{"formula": "amorphous Al2O3 with 7.2 OH/nm²", "case": "reaction GaMe3 → GaMe2* + Me* (GaMe3 = trimethylgallium), lateral cell area 1.11 nm², under 10 Pa of gas", "xc": "transition-state theory on optB88-vdW//r2SCAN+rVV10", "remark": "r2SCAN+rVV10 missed its lab check on sticking probabilities; includes a surface proton's move; one patch of a glass that a learned potential made; other bonds change too; the slab has a lower form; with estimated vibrations", "log10 of the rate constant of the reaction from the adsorbed state in s⁻¹ (250 °C)": -2.1}
{"formula": "the reaction CH3C(CH3)OH* → CH3C(CH2)OH* + H* on Ir(111)", "xc": "rev-vdW-DF2", "remark": "this method missed its lab check", "activation barrier from the adsorbed reactant [eV]": 0.46}
{"formula": "indium gallium oxide (amorphous, 1 In per 5 Ga)", "case": "O atom (neighbours Ga at 1.84 Å (which has 4 O), Ga at 1.90 Å (5 O), Ga at 1.98 Å (6 O)), undefected host, quenched structure no. 1", "xc": "LAK ΔSCF on r2SCAN geometries", "remark": "not checked against measurements; a learned potential made the glass", "core-level O 1s binding-energy shift (relative to its element's mean in the defect-free film) [eV]": -0.23}
{"formula": "aqueous-phase Si–O bond scission in the SiO2 cluster model Si(OSiH3)F2-OSiH3 by HO2⁻ without O–O cleavage in the anion", "case": "1 M etchant, 3 more waters treated explicitly, associative channel", "xc": "ωB97M-V/SMD//B3LYP-D4", "remark": "this method missed its lab check; no saddle was found, so a constrained structure stands in for it", "Gibbs energy of the first transition state relative to the separated reactants (Si-O forms, 25 °C) [kJ/mol]": 27.1}